monoclinic MnO6ReSr2 (C2/m) by r2SCAN+U -> calculated E_g 0.00 eV
Mg3P2 (Ia-3) by GW (G0W0@r2SCAN) -> calculated E_g 2.78 eV [experiment: band gap 1.6 eV (approximate value)]
tetragonal AlAs3In2 (I-4m2) by r2SCAN -> calculated E_g 0.79 eV
monoclinic In3N4Y (Cm) by HSE06 -> calculated E_g 1.31 eV
zinc-blende beryllium selenide by HSE06 -> calculated E_g 3.47 eV [experiment: band gap 4.2 eV]
tetragonal GeO8Zr3 (I-42m) by r2SCANh -> calculated E_g 5.52 eV
O'3-NaNiO2 (C2/m) by HSE06 -> calculated E_g 1.94 eV
orthorhombic O7SeTe2 (Pmn21) by HSE06 -> calculated E_g 4.49 eV